Computed values

## Ag5BS4 in Pmmn, No. 59
r²SCAN results
ε2^inter(3 eV): 5.1
ε2^inter(5 eV): 7.1

## Mg3IrPd2Sn3 in P-62m, No. 189
r²SCAN results
ε2^inter(3 eV): 14
ε2^inter(5 eV): 8.5

## Ca3Zn2Sn in Cmmm
r²SCAN results
ε2^inter(3 eV): 8.0
ε2^inter(5 eV): 4.2

## Ag4Te2S in C2/m, No. 12
r²SCAN results
ε2^inter(0.5 eV): 11
ε2^inter(0.75 eV): 5.1
ε2^inter(1 eV): 5.9
ε2^inter(1.25 eV): 7.5
ε2^inter(1.5 eV): 11
ε2^inter(2 eV): 11

## LaCuAl4 in Cmcm, No. 63
r²SCAN results
ε2^inter(3 eV): 16
ε2^inter(5 eV): 7.1

## Rh4InBi12 in Im-3, No. 204
r²SCAN+rVV10 results
ε2^inter(3 eV): 18
ε2^inter(5 eV): 6.3

## MgRhCuAg in F-43m, No. 216
r²SCAN results
ε2^inter(3 eV): 11
ε2^inter(5 eV): 4.2

## CaGeSi in P2/m, No. 10
r²SCAN results
ε2^inter(0.5 eV): 0.72
ε2^inter(0.75 eV): 0.48
ε2^inter(1 eV): 1.3
ε2^inter(1.25 eV): 2.8
ε2^inter(1.5 eV): 3.8
ε2^inter(2 eV): 9.2

## Y3Zr7Ir4 in C2/m, No. 12
r²SCAN results
ε2^inter(0.5 eV): 75
ε2^inter(0.75 eV): 48
ε2^inter(1 eV): 37
ε2^inter(1.25 eV): 28
ε2^inter(1.5 eV): 23
ε2^inter(2 eV): 19

## Ca4Pt2N in I4/mmm, No. 139
r²SCAN results
ε2^inter(3 eV): 7.9
ε2^inter(5 eV): 4.0

## Ba2CaZn3Ge4 in P-4m2, No. 115
r²SCAN results
ε2^inter(3 eV): 15
ε2^inter(5 eV): 6.5

## ZnF3 in R-3c, No. 167
r²SCAN results
ε2^inter(0.5 eV): 15
ε2^inter(0.75 eV): 18
ε2^inter(1 eV): 9.9
ε2^inter(1.25 eV): 7.6
ε2^inter(1.5 eV): 8.1
ε2^inter(2 eV): 4.0

## ScIrGa4 in Cmcm
r²SCAN results
ε2^inter(0.5 eV): 49
ε2^inter(0.75 eV): 47
ε2^inter(1 eV): 37
ε2^inter(1.25 eV): 33
ε2^inter(1.5 eV): 31
ε2^inter(2 eV): 25

## Ta5Ga2Ge in I4/mcm, No. 140
r²SCAN results
ε2^inter(0.5 eV): 51
ε2^inter(0.75 eV): 31
ε2^inter(1 eV): 28
ε2^inter(1.25 eV): 33
ε2^inter(1.5 eV): 28
ε2^inter(2 eV): 19

## LaAg2Al2 in P4/nmm, No. 129
r²SCAN results
ε2^inter(3 eV): 6.4
ε2^inter(5 eV): 8.4

## Ti4GeSiC2 in P-6m2, No. 187
r²SCAN results
ε2^inter(3 eV): 15
ε2^inter(5 eV): 12

## Pt5InAs in P4/mmm, No. 123
r²SCAN results
ε2^inter(0.5 eV): 13
ε2^inter(0.75 eV): 23
ε2^inter(1 eV): 37
ε2^inter(1.25 eV): 51
ε2^inter(1.5 eV): 49
ε2^inter(2 eV): 34

## Sr2Zn2In3 in Cmcm
r²SCAN results
ε2^inter(3 eV): 9.5
ε2^inter(5 eV): 4.2

## V3Ir2Pt in P4/mmm, No. 123
r²SCAN results
ε2^inter(0.5 eV): 38
ε2^inter(0.75 eV): 32
ε2^inter(1 eV): 34
ε2^inter(1.25 eV): 38
ε2^inter(1.5 eV): 38
ε2^inter(2 eV): 37

## Sr3La2N4 in C2/m
r²SCAN results
ε2^inter(0.5 eV): 5.0
ε2^inter(0.75 eV): 3.6
ε2^inter(1 eV): 5.3
ε2^inter(1.25 eV): 4.7
ε2^inter(1.5 eV): 3.1
ε2^inter(2 eV): 3.9

## La2SnN in Cccm
r²SCAN+rVV10 results
ε2^inter(3 eV): 10
ε2^inter(5 eV): 6.0

## LaYCu3 in Cmcm, No. 63
r²SCAN results
ε2^inter(3 eV): 8.4
ε2^inter(5 eV): 4.6

## Ba6GaBr5 in C2/m, No. 12
r²SCAN+rVV10 results
ε2^inter(0.5 eV): 11
ε2^inter(0.75 eV): 13
ε2^inter(1 eV): 10
ε2^inter(1.25 eV): 8.8
ε2^inter(1.5 eV): 6.1
ε2^inter(2 eV): 5.0

## Sc3RhN in Cmcm, No. 63
r²SCAN results
ε2^inter(0.5 eV): 57
ε2^inter(0.75 eV): 44
ε2^inter(1 eV): 29
ε2^inter(1.25 eV): 26
ε2^inter(1.5 eV): 21
ε2^inter(2 eV): 10